Computed values

TiNbAlC in P63mc, spin-orbit: if heavy
functional: isotropic Eliashberg theory in r2SCAN
superconducting temperature by isotropic Eliashberg theory: 0.0 K

SSe<sub>3</sub>Sr<sub>4</sub> in #166
functional: r2SCAN+rVV10
lattice thermal conductivity along a at 300 K by the Boltzmann equation in r2SCAN: 9.09 W/(m K)
lattice thermal conductivity along b at 300 K by the Boltzmann equation in r2SCAN: 9.09 W/(m K)
lattice thermal conductivity along c at 300 K by the Boltzmann equation in r2SCAN: 8.32 W/(m K)
free path beyond which half of the heat is carried at 300 K by the Boltzmann equation in r2SCAN: 33.0 nm
mean lattice thermal conductivity with one isotope of each element at 300 K by the Boltzmann equation in r2SCAN: 9.09 W/(m K)
share of the heat-carrying phonons' scattering that is by four-phonon collisions at 300 K by the Boltzmann equation in r2SCAN: 12.0 %

IrNdSi<sub>3</sub> in #107
functional: r2SCAN
density: 7.89 g/cm³
energy above competing phases: -39 meV/atom
states at Fermi level: 0.27 per eV per atom

Ca<sub>3</sub>MnN<sub>3</sub> in #63
functional: r2SCAN
volume: 15.2 Å³ per atom